Simulation summary

crystal; space group; theory; remark; result
At2 Gd2 Pb1; P3̄m1; r2SCAN+rVV10; -; "electron mass (in the ab plane) 0.28 m_e; electron mass (along c) 1.2 m_e"
Al1 Ca1 Ge1 Pt2; P4/nmm; r²SCAN; -; states at Fermi level with spin-orbit coupling 0.56 per eV per atom
Bi3 Cl4 Lu1 O4; Amm2; r2SCAN+rVV10; -; "electron mass within layers 0.31 m_e; electron density of states mass 0.35 m_e; effective density of conduction states at 300 K 5.3e+18 per cm³; distance to the next conduction band 1.03 eV; hole mass 1.3 m_e; hole mass within layers 0.90 m_e"
Pd2ZnSi; Cmcm; r²SCAN; metallic, and in good metals electrons carry most of the heat; "bulk over shear modulus 3.28; longitudinal sound speed 4.85 km/s; transverse sound speed 2.26 km/s; mean sound speed 2.54 km/s; Debye temperature 313 K; minimum lattice thermal conductivity 0.89 W/(m K)"
Ba2 Ge4 Sn1 Zn3; P4̄m2; r²SCAN; -; mean interband ε2 from 800 to 2500 nm 18
K2ZrGe2O7; C2/c; r²SCAN; -; "elastic constant (C11) 178 GPa; elastic constant (C12) 52.9 GPa; elastic constant (C13) 33.4 GPa; elastic constant (C22) 146 GPa; elastic constant (C23) 13.8 GPa; elastic constant (C33) 108 GPa"
Ge1 Ni6 Zr2; P3̄m1; r²SCAN; -; states at the Fermi level 0.67 per eV per atom
C₂₂H₂₈N₂O₄; P1̄; r2SCAN+rVV10; -; "bulk over shear modulus 2.18; longitudinal sound speed 4.05 km/s; transverse sound speed 2.16 km/s; mean sound speed 2.41 km/s; Debye temperature 353 K; minimum lattice thermal conductivity 1.1 W/(m K)"
Cl6 Li1 Tc1 Tl1; P3̄1c; r2SCAN+rVV10; -; "field gradient Vzz (Tc) 0.122 ×10²¹ V/m²; field gradient's asymmetry (Tc) 0.97; quadrupole coupling size (Tc) 0.380 MHz; highest NQR line (Tc) 0.058 MHz; field gradient Vzz (Cl) 15.0 ×10²¹ V/m²; field gradient's asymmetry (Cl) 0.21"
Cl1 K3 O4; Immm; r2SCAN shifted to the HSE06 gap; -; "calculated onset above band gap 0.25 eV; onset of direct absorption at 10 per μm 2.45 eV; direct absorption at 589 nm 0.00 per μm; efficiency of an ideal solar cell 0.5 μm thick by direct absorption 11.2 %"
Ag1 Au4 Ca1 In2; R3̄m; r²SCAN; -; "states at the Fermi level per eV per atom of its element (Ca 3d) 0.37; states at the Fermi level per eV per atom of its element (Ag 4d) 0.057; states at the Fermi level per eV per atom of its element (Au 5d) 0.081; states at the Fermi level per eV per atom of its element (In 5s) 0.13; states at the Fermi level per eV per atom of its element (In 5p) 0.50"
K₂[B(OH)₃](C₂O₄); Pnma; r2SCAN+rVV10; -; calculated band gap 3.97 eV
La2 Ru5 Si4; Fmmm; r²SCAN; -; resistivity times mean free path along worst axis 55.0 ×10⁻¹⁶ Ω m²
Ca4 Cl5 P1; C2/m; r2SCAN+rVV10 shifted to the HSE06 gap; -; "refractive index at long wavelengths 1.89; electronic permittivity 3.59; refractive index at 589 nm 1.98; birefringence at long wavelengths 0.045; birefringence at 589 nm 0.082; Abbe number 12"
Cs1 Mn1 Se3 Zr1; Cmcm; r2SCAN+rVV10; -; "mean Bader charge (Cs) 0.80 e; mean Bader charge (Mn) 0.93 e; mean Bader charge (Zr) 1.86 e; mean Bader charge (Se) -1.20 e"
Ba1 Mg11 Pd1; C2/m; r²SCAN; -; "elastic constant (C11) 74.0 GPa; elastic constant (C12) 19.1 GPa; elastic constant (C13) 22.2 GPa; elastic constant (C22) 68.0 GPa; elastic constant (C23) 32.0 GPa; elastic constant (C33) 59.8 GPa"
Cu6 F11 O1; P1; r²SCAN; -; formation energy -1.69 eV per atom
Cu4 Rh1 Zn5; P4/mmm; r²SCAN; -; "electrons per atom (filled shells, Rh 4d) 8.8; band centre from the Fermi level (filled shells, Rh 4d) -2.38 eV; electrons per atom (filled shells, Cu 3d) 9.8; band centre from the Fermi level (filled shells, Cu 3d) -3.42 eV; electrons per atom (filled shells, Zn 3d) 10; band centre from the Fermi level (filled shells, Zn 3d) -7.62 eV"
Ag2 Ba1 Mg4; R3̄m; r²SCAN; -; "mean Bader basin volume (Ba) 33.3 Å³; mean Bader basin volume (Mg) 11.3 Å³; mean Bader basin volume (Ag) 52.3 Å³"
Pd8AuSe2; Cm; r²SCAN; -; "plasma frequency 2.92 eV; rms Fermi velocity 2.92 ×10⁵ m/s; resistivity times mean free path 17.9 ×10⁻¹⁶ Ω m²; lowest plasma frequency 2.76 eV; highest plasma frequency 3.18 eV; resistivity times mean free path along best axis 15.4 ×10⁻¹⁶ Ω m²"
Fe4 Mn1 O8 Zn1; F4̄3m; r2SCAN+U; -; "site moments (Mn) -3.92 μB; site moments (Fe) 4.00 μB"
Na1 Pa1 Pt1 S3; Cmcm; r²SCAN; -; "field gradient Vzz (Na) 0.27 ×10²¹ V/m²; field gradient's asymmetry (Na) 0.03; quadrupole coupling size (Na) 0.667 MHz; highest NQR line (Na) 0.334 MHz"
ZrNi8; I4/mmm; r²SCAN; -; "elastic constant (C11) 332 GPa; elastic constant (C12) 104 GPa; elastic constant (C13) 160 GPa; elastic constant (C33) 281 GPa; elastic constant (C44) 116 GPa; elastic constant (C66) 52.5 GPa"
Ca1 O12 Pt2 Sr7; R32; HSE; -; "calculated least direct gap 4.04 eV; calculated band gap with spin-orbit coupling 4.03 eV; calculated least direct gap with spin-orbit coupling 4.03 eV"
Br5 Cs2 Se1 U1; I4mm; HSE; -; "sizes of the largest moments within atomic spheres (U) 1.24 μB; sizes of the largest moments within atomic spheres (Se) 0.14 μB"
Co7 Ni1 P4; Pm; r²SCAN; -; "field gradient Vzz (Ni) -3.46 ×10²¹ V/m²; field gradient's asymmetry (Ni) 0.40; quadrupole coupling size (Ni) 13.6 MHz; highest NQR line (Ni) 6.95 MHz"
Al1 Au1 La1; P6̄m2; r²SCAN; -; "interband ε2 (3 eV) 8.2; interband ε2 (5 eV) 7.3"
C7H5AlCl2O2; P-1; r2SCAN+rVV10; -; "energy above hull 166 meV/atom; cohesive energy 5.22 eV/atom; density 1.66 g/cm³"
Mg3Ir2In; Cmmm; r²SCAN; -; "states at the Fermi level per eV per atom of its element (Ir 5d) 0.37; states at the Fermi level per eV per atom of its element (In 5s) 0.053; states at the Fermi level per eV per atom of its element (In 5p) 0.41"
B4 Co4 Sc1; P4₂/nmc; r²SCAN; -; "field gradient Vzz (Sc) -2.37 ×10²¹ V/m²; field gradient's asymmetry (Sc) 0.00; quadrupole coupling size (Sc) 12.6 MHz; highest NQR line (Sc) 2.70 MHz; field gradient Vzz (Co) -1.59 ×10²¹ V/m²; field gradient's asymmetry (Co) 0.39"
C₅H₆N₄O; P2₁; r2SCAN+rVV10; -; calculated least direct gap 2.34 eV
Ge4 Pt4 Y3; Immm; r²SCAN; -; "colour CIELAB (L*) 75; colour CIELAB (a*) 0.00; colour CIELAB (b*) 3; colour CIELAB (C*) 3"